Calculated properties

compound	case	method	remark	result
gas-phase reaction Mo(NtBu)2H2 → Mo(NtBu)2H + H	-	a collision-limit estimate on PBE0-D3(BJ)	not checked against measurements	upper-bound log10 k(p→∞) at 200 °C, with k in s⁻¹ -15.2; upper-bound log10 k(p→∞) at 300 °C, with k in s⁻¹ -9.6; upper-bound log10 k(p→∞) at 400 °C, with k in s⁻¹ -5.6
gas-phase reaction ReCl3 → ReCl2 + Cl	-	a collision-limit estimate on r2SCAN-D4//PBE0-D3(BJ)	not checked against measurements; a ground state's spin is unsure	upper-bound log10 k(p→∞) at 200 °C, with k in s⁻¹ -21.3; upper-bound log10 k(p→∞) at 300 °C, with k in s⁻¹ -14.9; upper-bound log10 k(p→∞) at 400 °C, with k in s⁻¹ -10.4
gas-phase reaction GeF4(NH2Me) → GeF4 + MeNH2	-	a collision-limit estimate on CCSD(T)//PBE0-D3(BJ)	not checked against measurements	upper-bound log10 k(p→∞) at 200 °C, with k in s⁻¹ 8.5; upper-bound log10 k(p→∞) at 300 °C, with k in s⁻¹ 10.1; upper-bound log10 k(p→∞) at 400 °C, with k in s⁻¹ 11.2
the gas-phase reaction WF3 → WF2 + F	-	a collision-limit estimate on ωB97M(2)//PBE0-D3(BJ)	not checked against measurements; spin-orbit coupling is treated only roughly; a ground state's spin is unsure	upper-bound log10 k(p→∞) at 200 °C, with k in s⁻¹ -41.4; upper-bound log10 k(p→∞) at 300 °C, with k in s⁻¹ -31.5; upper-bound log10 k(p→∞) at 400 °C, with k in s⁻¹ -24.6
gas-phase reaction BH2Et → BH2 + Et	-	a collision-limit estimate on ωB97M(2)//PBE0-D3(BJ)	not checked against measurements	upper-bound log10 k(p→∞) at 200 °C, with k in s⁻¹ -28.7; upper-bound log10 k(p→∞) at 300 °C, with k in s⁻¹ -20.4; upper-bound log10 k(p→∞) at 400 °C, with k in s⁻¹ -14.6
gas-phase reaction VFCl3 → VCl3 + F	-	a collision-limit estimate on ωB97M(2)//PBE0-D3(BJ)	not checked against measurements	upper-bound log10 k(p→∞) at 200 °C, with k in s⁻¹ -33.0; upper-bound log10 k(p→∞) at 300 °C, with k in s⁻¹ -24.3; upper-bound log10 k(p→∞) at 400 °C, with k in s⁻¹ -18.2
the gas-phase reaction W(CO)5(SMe2) → W(CO)4(SMe2) + CO	-	a collision-limit estimate on ωB97M-V//PBE0-D3(BJ)	not checked against measurements	upper-bound log10 k(p→∞) at 200 °C, with k in s⁻¹ -0.5; upper-bound log10 k(p→∞) at 300 °C, with k in s⁻¹ 2.8; upper-bound log10 k(p→∞) at 400 °C, with k in s⁻¹ 5.1
gas-phase reaction Rh(acac)(cod) → Rh(cod) + acac	acac: acetylacetonato, cod: 1,5-cyclooctadiene	a collision-limit estimate on r2SCAN-D4//PBE0-D3(BJ)	not checked against measurements	upper-bound log10 k(p→∞) at 200 °C, with k in s⁻¹ -25.7; upper-bound log10 k(p→∞) at 300 °C, with k in s⁻¹ -17.4; upper-bound log10 k(p→∞) at 400 °C, with k in s⁻¹ -11.6
gas-phase reaction PMe2(NHMe) → PMe2 + NHMe	-	a collision-limit estimate on CCSD(T)//PBE0-D3(BJ)	not checked against measurements	upper-bound log10 k(p→∞) at 200 °C, with k in s⁻¹ -15.4; upper-bound log10 k(p→∞) at 300 °C, with k in s⁻¹ -9.4; upper-bound log10 k(p→∞) at 400 °C, with k in s⁻¹ -5.2
gas-phase reaction TaMe4 → TaMe3 + Me	-	a collision-limit estimate on ωB97M-V//PBE0-D3(BJ)	not checked against measurements; spin-contaminated; a ground state's spin is unsure	upper-bound log10 k(p→∞) at 200 °C, with k in s⁻¹ -15.1; upper-bound log10 k(p→∞) at 300 °C, with k in s⁻¹ -9.3; upper-bound log10 k(p→∞) at 400 °C, with k in s⁻¹ -5.2
gas-phase reaction ReI3 → ReI2 + I	-	a collision-limit estimate on ωB97M(2)//PBE0-D3(BJ)	not checked against measurements	upper-bound log10 k(p→∞) at 200 °C, with k in s⁻¹ -8.0; upper-bound log10 k(p→∞) at 300 °C, with k in s⁻¹ -3.9; upper-bound log10 k(p→∞) at 400 °C, with k in s⁻¹ -1.1
gas-phase reaction MoO2F2 → MoO2F + F	-	a collision-limit estimate on r2SCAN-D4//PBE0-D3(BJ)	not checked against measurements	upper-bound log10 k(p→∞) at 200 °C, with k in s⁻¹ -44.3; upper-bound log10 k(p→∞) at 300 °C, with k in s⁻¹ -33.5; upper-bound log10 k(p→∞) at 400 °C, with k in s⁻¹ -25.9
gas-phase reaction SbH2(SH) → SbH2 + SH	-	a collision-limit estimate on ωB97M(2)//PBE0-D3(BJ)	not checked against measurements	upper-bound log10 k(p→∞) at 200 °C, with k in s⁻¹ -10.6; upper-bound log10 k(p→∞) at 300 °C, with k in s⁻¹ -5.8; upper-bound log10 k(p→∞) at 400 °C, with k in s⁻¹ -2.4
gas-phase reaction SF6 → SF5 + F	-	a collision-limit estimate on CCSD(T)//PBE0-D3(BJ)	not checked against measurements	upper-bound log10 k(p→∞) at 200 °C, with k in s⁻¹ -29.0; upper-bound log10 k(p→∞) at 300 °C, with k in s⁻¹ -20.6; upper-bound log10 k(p→∞) at 400 °C, with k in s⁻¹ -14.7
the gas-phase reaction CH3Br → CH3 + Br	-	a collision-limit estimate on ωB97M-V//PBE0-D3(BJ)	not checked against measurements	upper-bound log10 k(p→∞) at 200 °C, with k in s⁻¹ -14.9; upper-bound log10 k(p→∞) at 300 °C, with k in s⁻¹ -9.4; upper-bound log10 k(p→∞) at 400 °C, with k in s⁻¹ -5.5
gas-phase reaction GeH3(CF3) → GeH2(CF3) + H	-	a collision-limit estimate on ωB97M(2)//PBE0-D3(BJ)	not checked against measurements	upper-bound log10 k(p→∞) at 200 °C, with k in s⁻¹ -22.4; upper-bound log10 k(p→∞) at 300 °C, with k in s⁻¹ -15.5; upper-bound log10 k(p→∞) at 400 °C, with k in s⁻¹ -10.6
the gas-phase reaction MoCl4(thf)2 → MoCl3(thf)2 + Cl	thf: tetrahydrofuran	a collision-limit estimate on r2SCAN-D4//PBE0-D3(BJ)	not checked against measurements	upper-bound log10 k(p→∞) at 200 °C, with k in s⁻¹ -16.3; upper-bound log10 k(p→∞) at 300 °C, with k in s⁻¹ -10.5; upper-bound log10 k(p→∞) at 400 °C, with k in s⁻¹ -6.3
gas-phase reaction Mn(hfac)2 → Mn(hfac) + hfac	hfac: hexafluoroacetylacetonato	a collision-limit estimate on r2SCAN-D4//PBE0-D3(BJ)	not checked against measurements	upper-bound log10 k(p→∞) at 200 °C, with k in s⁻¹ -29.5; upper-bound log10 k(p→∞) at 300 °C, with k in s⁻¹ -20.6; upper-bound log10 k(p→∞) at 400 °C, with k in s⁻¹ -14.3
gas-phase reaction Ir(MeCp)(chd) → Ir(chd) + MeCp	chd: 1,3-cyclohexadiene	a collision-limit estimate on r2SCAN-D4//PBE0-D3(BJ)	not checked against measurements	upper-bound log10 k(p→∞) at 200 °C, with k in s⁻¹ -32.8; upper-bound log10 k(p→∞) at 300 °C, with k in s⁻¹ -23.3; upper-bound log10 k(p→∞) at 400 °C, with k in s⁻¹ -16.7
gas-phase reaction Al2Me6 → 2 AlMe3	-	a collision-limit estimate on ωB97M-V//PBE0-D3(BJ)	not checked against measurements	upper-bound log10 k(p→∞) at 200 °C, with k in s⁻¹ 10.1; upper-bound log10 k(p→∞) at 300 °C, with k in s⁻¹ 11.6; upper-bound log10 k(p→∞) at 400 °C, with k in s⁻¹ 12.6
gas-phase reaction ZrCpF3 → ZrCpF2 + F	-	a collision-limit estimate on PBE0-D3(BJ)	not checked against measurements	upper-bound log10 k(p→∞) at 200 °C, with k in s⁻¹ -49.1; upper-bound log10 k(p→∞) at 300 °C, with k in s⁻¹ -37.4; upper-bound log10 k(p→∞) at 400 °C, with k in s⁻¹ -29.2
gas-phase reaction GeF4(NHMe2) → GeF4 + HNMe2	-	a collision-limit estimate on CCSD(T)//PBE0-D3(BJ)	not checked against measurements	upper-bound log10 k(p→∞) at 200 °C, with k in s⁻¹ 8.0; upper-bound log10 k(p→∞) at 300 °C, with k in s⁻¹ 9.8; upper-bound log10 k(p→∞) at 400 °C, with k in s⁻¹ 11.0
the gas-phase reaction Pt(PMe3)4 → Pt(PMe3)3 + PMe3	-	a collision-limit estimate on ωB97M-V//PBE0-D3(BJ)	not checked against measurements	upper-bound log10 k(p→∞) at 200 °C, with k in s⁻¹ 9.2; upper-bound log10 k(p→∞) at 300 °C, with k in s⁻¹ 11.2; upper-bound log10 k(p→∞) at 400 °C, with k in s⁻¹ 12.6
gas-phase reaction SiMe3(NH2) → SiMe2(NH2) + Me	-	a collision-limit estimate on r2SCAN-D4//PBE0-D3(BJ)	not checked against measurements	upper-bound log10 k(p→∞) at 200 °C, with k in s⁻¹ -20.2; upper-bound log10 k(p→∞) at 300 °C, with k in s⁻¹ -13.5; upper-bound log10 k(p→∞) at 400 °C, with k in s⁻¹ -8.8
gas-phase reaction P(CF3)3 → P(CF3)2 + CF3	-	a collision-limit estimate on CCSD(T)//PBE0-D3(BJ)	not checked against measurements	upper-bound log10 k(p→∞) at 200 °C, with k in s⁻¹ -11.3; upper-bound log10 k(p→∞) at 300 °C, with k in s⁻¹ -5.8; upper-bound log10 k(p→∞) at 400 °C, with k in s⁻¹ -2.0
gas-phase reaction [Sr(acac)2]2 → 2 Sr(acac)2	acac: acetylacetonato	a collision-limit estimate on r2SCAN-D4//PBE0-D3(BJ)	not checked against measurements	upper-bound log10 k(p→∞) at 200 °C, with k in s⁻¹ 0.3; upper-bound log10 k(p→∞) at 300 °C, with k in s⁻¹ 3.6; upper-bound log10 k(p→∞) at 400 °C, with k in s⁻¹ 5.9
gas-phase reaction SiPhF3 → SiF3 + Ph	-	a collision-limit estimate on r2SCAN-D4//PBE0-D3(BJ)	not checked against measurements	upper-bound log10 k(p→∞) at 200 °C, with k in s⁻¹ -27.9; upper-bound log10 k(p→∞) at 300 °C, with k in s⁻¹ -19.7; upper-bound log10 k(p→∞) at 400 °C, with k in s⁻¹ -13.9
gas-phase reaction AlCpCl2 → AlCpCl + Cl	-	a collision-limit estimate on r2SCAN-D4//PBE0-D3(BJ)	not checked against measurements	upper-bound log10 k(p→∞) at 200 °C, with k in s⁻¹ -34.2; upper-bound log10 k(p→∞) at 300 °C, with k in s⁻¹ -25.3; upper-bound log10 k(p→∞) at 400 °C, with k in s⁻¹ -19.1
gas-phase reaction CoCl2(CO) → CoCl2 + CO	-	a collision-limit estimate on ωB97M-V//PBE0-D3(BJ)	not checked against measurements; a ground state's spin is unsure; at the collision or kT/h limit	upper-bound log10 k(p→∞) at 300 °C, with k in s⁻¹ 13.1; upper-bound log10 k(p→∞) at 400 °C, with k in s⁻¹ 13.1
gas-phase reaction CuCl(PEt3) → CuCl + PEt3	-	a collision-limit estimate on CCSD(T)//PBE0-D3(BJ)	not checked against measurements	upper-bound log10 k(p→∞) at 200 °C, with k in s⁻¹ -9.1; upper-bound log10 k(p→∞) at 300 °C, with k in s⁻¹ -4.4; upper-bound log10 k(p→∞) at 400 °C, with k in s⁻¹ -1.0
gas-phase reaction PCl5 → PCl4 + Cl	-	a collision-limit estimate on ωB97M(2)//PBE0-D3(BJ)	not checked against measurements	upper-bound log10 k(p→∞) at 200 °C, with k in s⁻¹ -7.5; upper-bound log10 k(p→∞) at 300 °C, with k in s⁻¹ -3.0; upper-bound log10 k(p→∞) at 400 °C, with k in s⁻¹ 0.2
the gas-phase reaction CF3Cl → CF2Cl + F	-	a collision-limit estimate on PBE0-D3(BJ)	not checked against measurements	upper-bound log10 k(p→∞) at 200 °C, with k in s⁻¹ -36.3; upper-bound log10 k(p→∞) at 300 °C, with k in s⁻¹ -26.8; upper-bound log10 k(p→∞) at 400 °C, with k in s⁻¹ -20.1